- potassium metaniobate (space group R3̄): SevenNet-0 (machine-learned potential) bulk modulus B 65 GPa [experiment: KNbO3 (orthorhombic, Amm2): bulk modulus 143 GPa (300 K, isothermal, Murnaghan fit up to 12 GPa, X-ray diffraction under pressure)]
- Nb2O5 (space group P21/m): MS1 (remark: doubtful: it includes the strain energy of another functional's geometry) formation energy per atom -2.74 eV/atom [experiment: Nb2O5 (phase not stated): formation enthalpy -1896.5 kJ/mol]
- V₆GeSb (space group Pm3̄), Si_Ge, substituted fraction x = 1/4: DFT-HSE06 electronic density of states near the Fermi level (within about 0.4 eV) 0.675 states/eV per atom
- RuPdO₄, (010) surface slab, t_film ≈ 10 Å, surface ∥ parent {110}_tet, N replacing the outermost O: DFT-PBEsol mean nearest-neighbor separation 1.931 Å, vertical distance between the top and bottom atoms 8.642 Å, distance from a substituted site to the nearest host atom in the film 1.828 Å
- antiferrodistortive strontium titanium trioxide, vanadium replacing Sr, substituted fraction x = 1/8: vdW-DF (remark: doubtful: differences from other cells or methods may come from unequal k-meshes, smearings or other settings) maximum local spin moment 2.582 Bohr magnetons
- Ba₆Pd₂Zn (space group P3̄1m): DFT-r2SCAN cell parameter a 8.038 Å, c-axis lattice parameter 7.652 Å, D_calc 4.274 g/cm3, mean nearest-neighbor separation 3.210 Å, separation of the closest pair of atoms 3.181 Å
- MgSc₄PtCu₂ (space group R3̄m), (101̄0) slab, 4.0 Å thin film: HISS electronic density of states near the Fermi level (within about 0.2 eV) 0.845 states/eV per atom
- TiSiNbGe₃ (space group C2), (100) slab, 6.4 Å thin film: DFT-HSE06 electronic density of states near the Fermi level (within about 0.2 eV) 0.362 states/eV per atom
- Cd₂SSe (space group I4₁/amd), (110) slab, 3.9 Å thin film: HISS calculated lowest direct bandgap 2.180 eV
- HfPt₅Al (space group P4/mmm), Pd_Pt (11-fold site), substituted fraction x = 1/20: TASK electronic density of states near the Fermi level (within about 0.4 eV) 0.302 states/eV per atom
- InSnSb (space group R3m), (11-20) surface, 8.5 Å film: DFT-PBEsol electronic density of states near the Fermi level (within about 0.2 eV) 0.354 states/eV per atom
- PtPdAgGa (space group P4mm), Pt_Pd⁰, cell size N_atoms = 32: DFT-HSE06 electronic density of states near the Fermi level (within about 0.4 eV) 0.204 states/eV per atom
- dipotassium monoxide (space group P3̄m1): DFT-PBEsol cell parameter a 4.058 Å, D_calc 1.746 g/cm3, mean nearest-neighbor separation 2.607 Å, mean K–neighbor distance (3 nearest neighbors) 2.607 Å [experiment: K2O (CaF2 type, Fm-3m): density 2.32 g/cm³]
- Y₅SbBi₄ (space group I4/m): DFT-PBEsol calculated energy band gap 0.00 eV
- Pb₄Ge₂TeSe₅ (space group C2/m): DFT-HSE06 calculated energy band gap 0.51 eV
- La₂Cr₂CSi₂ (space group I4/mmm), Sb_Si, doped with 25% antimony: optB86b-vdW electronic density of states near the Fermi level (within about 0.4 eV) 1.007 states/eV per atom